Simulation summary

* cubic sodium bismuthide, (110) face, d_slab = 10.8 Å: r2SCAN meta-GGA electron affinity 3.10 eV
* Al2NP (P3m1): DFT (PBE) bulk modulus 111 GPa
* Sn (P63/mmc): DFT (PBEsol) lattice constant a 4.616 Å, lattice constant c 15.10 Å
* InGaSe2 (P3m1), sheet, 1 layer: HSE06@PBE (remark: doubtful) ionization energy 6.31 eV
* ordered InTe0.5S0.5 (Pmn2_1): DFT (PBEsol) lowest optical phonon at the zone centre (negative if imaginary) 33.81 cm⁻¹
* Pb3SnF8 (Pm-3m): WC (remark: doubtful: it includes the strain energy of another functional's geometry) energy of mixing from PbF2 and SnF2 in the Fm-3m structure 0.414 meV/atom
* copper nitride (Pm-3m), O_N defect, 1 out of 8: r2SCAN meta-GGA lattice constant a 3.801 Å, mean distance from the doped site to its 6 nearest neighbours 1.935 Å, change in volume per atom 0.444 %
* CoAu (P4/mmm), (110) surface, 5.9 Å film: r2SCAN meta-GGA density of states within about 0.2 eV of the Fermi level 0.657 states/eV per atom, spin polarisation near the Fermi level -52.02 %, largest spin moment on one atom 2.081 μB
* ordered In0.75Ga0.25P (P-4m2), neutral V_Ga defect, biaxial ε∥ = +1.6%, (001) plane in the ordered lattice's basis, cell size 32 atoms: DFT (PBE) mean outward shift of the defect site's first shell of neighbours -0.027 Å, largest shift of a host atom 0.096 Å
* SnPbGe2Si16 (Pm): MACE-MPA-0 (machine-learned potential) volume 22.3 Å³/atom
* InAl3AsSb3 (R3m), (11-20) face, d_slab = 17.3 Å: r2SCAN meta-GGA electron affinity 4.14 eV
* TaLaSr2As4 (C2/m), (100) face, d_slab = 7.1 Å: r2SCAN meta-GGA density of states within about 0.2 eV of the Fermi level 0.506 states/eV per atom